Computed values

Zr2Ti2CrN5 (space group I4mm), (110) surface, 4.4 Å film by HSE06 (remark: not the ground state) → E_vac − EF 2.4 eV
Pt₂VSSe₅, neutral selenium monovacancy (v_Se) (site 5 of 5) in a sheet, 27-atom cell by PBEsol (remark: doubtful) → E_vac − EF 5.0 eV